## Ir₅Co₇ (P3m1)
mBEEF results
remark: not the ground state
mean density of states in a window of roughly ±0.4 eV centred on E_F: 0.941 states/eV per atom
spin polarization near the Fermi level: -19.54 %
largest atomic spin magnetic moment: 2.043 μB

## TaVSn₂Se₈ (P1̄)
hybrid DFT (HSE06) results
mean density of states in a window of roughly ±0.4 eV centred on E_F: 0.152 states/eV per atom
spin polarization near the Fermi level: -1.66 %
largest atomic spin magnetic moment: 1.887 μB